Computed values

1. a-GaZnO (Ga:Zn = 5:1), O atom (bonded to 2 Ga and 1 Zn; 2.80 Å from the defect) at an O vacancy (charge 0; the missing O was bonded to 2 Ga and 1 Zn; nearest metals Ga at 1.6 Å, Ga at 1.6 Å, Zn at 2.3 Å, Ga at 2.9 Å and Ga at 3.2 Å): r²SCAN (remark: not checked against measurements; a learned potential made the glass; with the core hole its sign may differ) initial-state O 1s binding-energy shift (relative to its element's mean in the defect-free film) 0.12 eV, initial-state O 1s binding-energy shift (relative to the same atom without the defect) 0.34 eV
2. a-InZnO (In:Zn = 5:1), O atom (bonded to 4 In; 3.15 Å from the defect) at interstitial H (charge -1; as H on metal; nearest metals In at 1.9 Å, In at 1.9 Å, In at 3.1 Å, In at 3.3 Å and Zn at 3.4 Å): r²SCAN (remark: not checked against measurements; a learned potential made the glass; usually not the lowest form at this charge; without the cell's charged background, about 0.2 eV higher per unit of positive charge; with the core hole its sign may differ) initial-state O 1s binding-energy shift (relative to its element's mean in the defect-free film) 0.15 eV, initial-state O 1s binding-energy shift (relative to the same atom without the defect) -0.17 eV
3. amorphous In-Ga oxide (In:Ga = 1:1), O atom (bonded to 2 In and 2 Ga; 2.85 Å from the defect) at interstitial H (charge -1; as H on metal; nearest metals Ga at 1.5 Å, In at 2.0 Å, In at 2.8 Å, Ga at 3.1 Å and In at 3.5 Å): r²SCAN (remark: not checked against measurements; a learned potential made the glass; usually not the lowest form at this charge; without the cell's charged background, about 0.2 eV higher per unit of positive charge; with the core hole its sign may differ) initial-state O 1s binding-energy shift (relative to its element's mean in the defect-free film) 0.18 eV, initial-state O 1s binding-energy shift (relative to the same atom without the defect) 0.23 eV
4. non-crystalline In–Ga–Zn oxide with [In]:[Ga]:[Zn] = 1:2:1, O atom (bonded to 1 In and 2 Ga; 3.65 Å from the defect) at an O vacancy (charge 0; the missing O was bonded to 1 In and 2 Ga; nearest metals Ga at 1.4 Å, Ga at 1.5 Å, In at 3.3 Å, In at 3.4 Å and Ga at 3.5 Å): r²SCAN (remark: not checked against measurements; a learned potential made the glass; includes a lasting rearrangement of the glass; with the core hole its sign may differ) initial-state O 1s binding-energy shift (relative to its element's mean in the defect-free film) 0.16 eV, initial-state O 1s binding-energy shift (relative to the same atom without the defect) -0.32 eV
5. Ga$_{2}$O$_{3}$ in the amorphous state, O atom (bonded to 3 Ga; 2.61 Å from the defect) at an O vacancy (charge 0; the missing O was bonded to 3 Ga; nearest metals Ga at 1.4 Å, Ga at 1.5 Å, Ga at 2.8 Å, Ga at 3.2 Å and Ga at 3.3 Å): r²SCAN (remark: not checked against measurements; a learned potential made the glass; with the core hole its sign may differ) initial-state O 1s binding-energy shift (relative to its element's mean in the defect-free film) -0.16 eV, initial-state O 1s binding-energy shift (relative to the same atom without the defect) 0.04 eV
6. amorphous Ga-Zn oxide (Ga:Zn = 1:1), O atom (bonded to 2 Ga and 1 Zn; 3.18 Å from the defect) at an O vacancy holding one H (charge -1; as H on metal; the missing O was bonded to 2 Ga and 1 Zn; nearest metals Zn at 1.7 Å, Ga at 1.7 Å, Ga at 2.1 Å, Zn at 3.4 Å and Ga at 3.5 Å): r²SCAN (remark: not checked against measurements; a learned potential made the glass; metals trap two of the electrons; without the cell's charged background, about 0.2 eV higher per unit of positive charge; with the core hole its sign may differ) initial-state O 1s binding-energy shift (relative to its element's mean in the defect-free film) -0.01 eV, initial-state O 1s binding-energy shift (relative to the same atom without the defect) -0.23 eV
7. amorphous In-Ga oxide (In:Ga = 1:5), O atom (bonded to 2 In and 1 Ga; 3.14 Å from the defect) at interstitial H (charge -1; as a hydroxyl; nearest metals Ga at 2.6 Å, Ga at 2.6 Å, Ga at 2.8 Å, Ga at 2.8 Å and In at 3.0 Å): r²SCAN (remark: not checked against measurements; a learned potential made the glass; the structure isn't a minimum in HSE06; metals trap two of the electrons, and in HSE06 such forms are almost never as stable as charge +1; includes a lasting rearrangement of the glass; without the cell's charged background, about 0.2 eV higher per unit of positive charge; with the core hole its sign may differ) initial-state O 1s binding-energy shift (relative to its element's mean in the defect-free film) 0.13 eV, initial-state O 1s binding-energy shift (relative to the same atom without the defect) 0.13 eV
8. a-InZnO (In:Zn = 2:1), O atom (bonded to 3 In and 1 Zn; 2.77 Å from the defect) at interstitial H (charge -1; as H on metal; nearest metals Zn at 1.9 Å, In at 2.0 Å, Zn at 2.1 Å, Zn at 2.8 Å and In at 3.3 Å): r²SCAN (remark: not checked against measurements; a learned potential made the glass; usually not the lowest form at this charge; without the cell's charged background, about 0.2 eV higher per unit of positive charge; with the core hole its sign may differ) initial-state O 1s binding-energy shift (relative to its element's mean in the defect-free film) -0.24 eV, initial-state O 1s binding-energy shift (relative to the same atom without the defect) -0.21 eV
9. amorphous InGaZnO4, O atom (bonded to 2 In, 1 Ga and 1 Zn; 3.44 Å from the defect) at an O vacancy with one H 3.4 Å away (charge -1; as H on metal; the missing O was bonded to 3 In and 1 Ga; the metals nearest to the vacant site are Ga at 1.5 Å, Zn at 1.9 Å, Ga at 2.2 Å, Zn at 3.2 Å and Ga at 3.3 Å): r²SCAN (remark: not checked against measurements; a learned potential made the glass; metals trap two of the electrons, and in HSE06 such forms are almost never as stable as charge +1; without the cell's charged background, about 0.2 eV higher per unit of positive charge; with the core hole its sign may differ) initial-state O 1s binding-energy shift (relative to its element's mean in the defect-free film) 0.71 eV, initial-state O 1s binding-energy shift (relative to the same atom without the defect) 0.03 eV
10. non-crystalline In–Ga–Zn oxide with [In]:[Ga]:[Zn] = 10:1:1, O atom (bonded to 3 In and 1 Zn; 3.83 Å from the defect) at interstitial H (charge +1; as a hydroxyl; nearest metals In at 2.6 Å, Ga at 2.7 Å, In at 2.7 Å, In at 3.3 Å and In at 3.4 Å): r²SCAN (remark: not checked against measurements; a learned potential made the glass; includes a lasting rearrangement of the glass; without the cell's charged background, about 0.2 eV higher per unit of positive charge; with the core hole its sign may differ) initial-state O 1s binding-energy shift (relative to its element's mean in the defect-free film) 0.15 eV, initial-state O 1s binding-energy shift (relative to the same atom without the defect) -0.05 eV
11. amorphous In-Ga oxide (In:Ga = 2:1), O atom (bonded to 3 In; 2.85 Å from the defect) at an O vacancy (charge 0; the missing O was bonded to 2 In and 2 Ga; nearest metals In at 1.8 Å, Ga at 1.8 Å, In at 2.1 Å, Ga at 2.3 Å and Ga at 3.7 Å): r²SCAN (remark: not checked against measurements; a learned potential made the glass; with the core hole its sign may differ) initial-state O 1s binding-energy shift (relative to its element's mean in the defect-free film) -0.59 eV, initial-state O 1s binding-energy shift (relative to the same atom without the defect) 0.07 eV
12. non-crystalline In–Ga–Zn oxide with [In]:[Ga]:[Zn] = 2:3:1, O atom (bonded to 1 In, 1 Ga and 1 Zn; 3.68 Å from the defect) at an O vacancy (charge +2; the missing O was bonded to 4 In; nearest metals In at 2.0 Å, In at 2.3 Å, In at 2.3 Å, In at 2.4 Å and Ga at 3.8 Å): r²SCAN (remark: not checked against measurements; a learned potential made the glass; includes a lasting rearrangement of the glass; without the cell's charged background, about 0.2 eV higher per unit of positive charge; with the core hole its sign may differ) initial-state O 1s binding-energy shift (relative to its element's mean in the defect-free film) -0.71 eV, initial-state O 1s binding-energy shift (relative to the same atom without the defect) 0.09 eV
13. non-crystalline In–Ga–Zn oxide with [In]:[Ga]:[Zn] = 1:3:6, O atom (bonded to 1 In and 2 Zn; 2.89 Å from the defect) at interstitial H (charge +1; as a hydroxyl; nearest metals Zn at 2.3 Å, Zn at 2.4 Å, Zn at 2.8 Å, Zn at 2.9 Å and In at 2.9 Å): r²SCAN (remark: not checked against measurements; a learned potential made the glass; without the cell's charged background, about 0.2 eV higher per unit of positive charge; with the core hole its sign may differ) initial-state O 1s binding-energy shift (relative to its element's mean in the defect-free film) -0.46 eV, initial-state O 1s binding-energy shift (relative to the same atom without the defect) 0.09 eV
14. a-InZnO (In:Zn = 1:2), O atom (bonded to 2 In and 2 Zn; 3.76 Å from the defect) at interstitial H (charge -1; as H on metal; nearest metals Zn at 1.6 Å, In at 2.2 Å, Zn at 2.4 Å, Zn at 3.1 Å and In at 3.3 Å): r²SCAN (remark: not checked against measurements; a learned potential made the glass; usually not the lowest form at this charge; without the cell's charged background, about 0.2 eV higher per unit of positive charge; with the core hole its sign may differ) initial-state O 1s binding-energy shift (relative to its element's mean in the defect-free film) -0.08 eV, initial-state O 1s binding-energy shift (relative to the same atom without the defect) -0.12 eV
15. amorphous In-Ga-Zn oxide (In:Ga:Zn = 3:2:1), O atom (bonded to 1 In, 1 Ga and 1 Zn; 3.19 Å from the defect) at an O vacancy (charge 0; the missing O was bonded to 4 In; nearest metals In at 1.7 Å, In at 2.1 Å, In at 2.1 Å, In at 2.3 Å and Ga at 3.3 Å): r²SCAN (remark: not checked against measurements; a learned potential made the glass; with the core hole its sign may differ) initial-state O 1s binding-energy shift (relative to its element's mean in the defect-free film) 0.60 eV, initial-state O 1s binding-energy shift (relative to the same atom without the defect) 0.25 eV
16. a-GaZnO (Ga:Zn = 1:2), O atom (bonded to 2 Ga and 1 Zn; 3.29 Å from the defect) at an O vacancy (charge +2; the missing O was bonded to 1 Ga and 3 Zn; nearest metals Zn at 2.3 Å, Zn at 2.8 Å, Zn at 3.3 Å, Zn at 3.3 Å and Zn at 3.6 Å): r²SCAN (remark: not checked against measurements; a learned potential made the glass; includes a lasting rearrangement of the glass; without the cell's charged background, about 0.2 eV higher per unit of positive charge; with the core hole its sign may differ) initial-state O 1s binding-energy shift (relative to its element's mean in the defect-free film) -0.17 eV, initial-state O 1s binding-energy shift (relative to the same atom without the defect) -0.20 eV